{"formula": "HgPAs", "sg": "No. 160", "xc": "PBEsol+D3", "remark": "doubtful: it includes the strain energy of another functional's geometry", "formation enthalpy [eV per atom]": 0.1}
{"formula": "delta-Ni2Al3", "sg": "No. 164", "xc": "DFT-PBEsol", "density of states N(E) averaged over approximately EF ± 0.2 eV [states/eV per atom]": 0.263}
{"formula": "GaAgTe4", "sg": "No. 10", "case": "at a pressure of 1 GPa", "xc": "DFT (r2SCAN)", "wavenumber of the lowest-lying optical phonon at the Brillouin zone centre (negative if imaginary) [cm-1]": 46.18}
{"formula": "PbRuTeO6", "sg": "P312", "case": "at 10 GPa", "xc": "CAM-B3LYP", "max. atomic spin moment ms [μB]": 1.307}
{"formula": "GaAl3Sb3As", "sg": "No. 160", "xc": "DFT (r2SCAN)", "formation enthalpy [eV per atom]": -0.3}
{"formula": "ordered NbAs0.4P0.6", "sg": "No. 187", "xc": "DFT (LDA)", "density of states N(E) averaged over approximately EF ± 0.2 eV [states/eV per atom]": 0.254}
{"formula": "Ti2Ir2BiSb", "sg": "No. 115", "case": "at the lattice parameters of Hf2Ir2BiSb", "xc": "hybrid DFT (HSE06)", "calculated direct gap Eg,dir [eV]": 1.465}
{"formula": "ordered Si0.5Ge0.5O2", "sg": "No. 1", "case": "+1% (100) biaxial strain", "xc": "PBEsol+D3(BJ)", "calculated VBM–CBM gap [eV]": 4.4}
{"formula": "Cs2SrCdBi2", "sg": "No. 115", "xc": "DFT (r2SCAN)", "calculated direct gap Eg,dir [eV]": 0.620}
{"formula": "C49 ZrSi2", "case": "under uniaxial strain of +1.5% in the [100] direction", "xc": "hybrid DFT (HSE06)", "calculated VBM–CBM gap [eV]": 0.0, "experiment": "unstrained ZrSi2 (Cmcm): band gap = 0 eV (metallic, no gap)"}
{"formula": "ScNbCo4", "sg": "No. 216", "xc": "vdW-DF-cx", "density of states N(E) averaged over approximately EF ± 0.2 eV [states/eV per atom]": 1.284}
{"formula": "ordered GaP0.8As0.2", "sg": "No. 82", "xc": "DFT (r2SCAN)", "formation enthalpy [eV per atom]": -0.5}